DFT results

crystal  symmetry  case  method  result
Sc5SeS5 (010) surface  P-1  16.4 Å slab  PBEsol  density of states within about 0.2 eV of the Fermi energy 0.401 states/eV per atom
Pt2Ni12Ge7  P-6  Si substituting for Ge (site 1 of 3), 1 in 14  HSE06  density of states within about 0.4 eV of the Fermi energy 0.256 states/eV per atom
La2Pd4Ga3Si  C222  zinc dopant on a gallium site (4-fold site), 1 out of 9  r2SCAN  lattice parameter a 6.167 Å; b-axis length 6.289 Å; lattice parameter c 9.946 Å; mean dopant–neighbour distance over the 4 closest atoms 2.515 Å; change in average atomic volume -0.116 %
In5Bi  R32  -  r2SCAN  formation energy 0.04 eV atom⁻¹
IrAsTe  P2_13  -  HSE06  calculated largest energy gap near the Fermi level 1.473 eV; calculated E_LUMO − E_HOMO 1.473 eV
Mg5Pt4Zn4  P-1  neutral platinum on the zinc site, 26-atom supercell  r2SCAN  average displacement of first-nearest-neighbor atoms away from the defect site -0.008 Å; displacement d_max of the most displaced host atom 0.216 Å
Ti5Mo (001) surface  P-1  19.8 Å slab  r²SCAN+SOC  density of states within about 0.2 eV of the Fermi energy 1.324 states/eV per atom
ZnGaNO  Pca21  Se substituting for N, 1 in 8  PBEsol  calculated largest energy gap near the Fermi level 1.067 eV; calculated E_LUMO − E_HOMO 0.000 eV